Computed values

With DFT (PBEsol), we obtain for Cᵢ (q = 0) in Hf₂TiC₃ (I4/mmm) (30-atom cell) a density of states N(E) averaged over approximately E_F ± 0.4 eV of 0.189 states/eV per atom.